Computed values

When an ordered alloy with manganese at a site fraction x = 1/8 on the indium sublattice of indium phosphide (space group F-43m) (neutral In7MnP8 cell of symmetry F-43m, in tension along [111], other stresses relaxed) is calculated with DFT (r2SCAN), the magnetic moment per 16-atom cell at 0% tensile strain is 4 Bohr magnetons, the magnetic moment per 16-atom cell at 1% tensile strain is 4 Bohr magnetons, the magnetic moment per 16-atom cell at 2.5% tensile strain is 4 Bohr magnetons, the magnetic moment per 16-atom cell at 5% tensile strain is 4.01 Bohr magnetons, the magnetic moment per 16-atom cell at 7.5% tensile strain is 4.04 Bohr magnetons and the magnetic moment per 16-atom cell at 10% tensile strain is 4.08 Bohr magnetons.